Within PET-OMAD-S (machine-learned potential), Y$_2$GaAlN$_4$ (#8) is found to have a formation energy of -1.13 eV per atom.
L12 Pd$_3$Au was studied in PBEsol, where its volume equals 15.1 Å³ per atom.
AlGa$_3$Sb$_3$Bi (#25) was studied in PBEsol, where its mean distance from Al to its 4 nearest neighbours equals 2.700 Å.
A neutral N vacancy (next to 3 Hf and 3 Zr) in Hf3Zr2N5 (C2/m) (30-atom cell, from the pure elements) was studied in r2SCAN+rVV10 (remark: doubtful: it includes the strain energy of another functional's geometry), where its formation energy equals 3.76 eV.
Ga substituting for Co (6-fold site) in Co9S8 (Fm-3m) (1 in 18) was studied in r2SCAN+rVV10, where its density of states within about 0.4 eV of the Fermi level equals 0.542 states/eV per atom.
Within MACE-MPA-0 (machine-learned potential), Br on the S site (Br$_{S}$) (site 2 of 3) in Cd$_2$Zn$_2$S$_3$Se (#156) (1 in every 12 substituted) is found to have a substitution energy of 0.30 eV.
Within HSE06, a 2D sheet of HfS$_2$ (#186) (1-layer) is found to have a calculated smallest direct gap of 2.993 eV.
Within r2SCAN+SOC, Au on the Li site (Au$_{Li}$) in LiPt$_3$CdZn$_3$ (#115) (1 in every 4 substituted) (remark: doubtful: it includes the strain energy of another functional's geometry) is found to have a substitution energy of 1.30 eV.
A thin (001)-oriented layer of Ru$_2$Al$_3$ (with a thickness of about 14 Å) was studied in PBEsol (remark: doubtful), where its density of states within about 0.2 eV of the Fermi level equals 0.206 states/eV per atom.
A 2D sheet of PbSb$_2$Te$_4$ (#166) (2L) was studied in LDA, where its ionization energy equals 5.07 eV.
Hf$_4$Zr$_3$Al (#187) was studied in PBEsol, where its formation energy equals -0.09 eV per atom.
Within PBEsol, F on the N site (F$_{N}$) (next to 3 Nb and 3 Ta) in TaNb$_2$N$_3$ (#11) (F doping level: 8.33%) is found to have a density of states within about 0.4 eV of the Fermi level of 0.410 states/eV per atom.